Computed values

compound & case & method & remark & result \\
\hline
oxygen vacancy near the a-Al$_2$O$_3$/a-In$_3$GaZn$_2$O$_8$ interface & 2.8 Å into the amorphous In3GaZn2O8 from interface 2, at a site bonded to 1 Ga + 1 In + 1 Zn & HSE06 & one site in one model & total spin magnetisation in charge state 0 0.00 μB; min. Zn-In distance across vacancy (charge state 0) 2.60 Å \\
Ti_Zn-H complex near the a-HfO$_2$/a-InGaZn$_4$O$_7$ interface & 2.0 Å into the amorphous InGaZn4O7 from interface 1 & HSE06 & one site in one model & total spin magnetisation in charge state +3 0.00 μB \\
Cr on W's site beside O on Se's site in free-standing monolayer 2H-WSe2 & - & HSE06 & may be a broken-symmetry spin state; such sites, shapes and spins missed their lab check & net spin magnetic moment (q = 0) 0.0 μB; net spin magnetic moment (q = -1) 1 μB \\
Mo-site In in free-standing 2H-MoS$_2$ single layer & - & HSE06 & the spin is unsure; such sites, shapes and spins missed their lab check & net spin magnetic moment (q = 0) 3 μB \\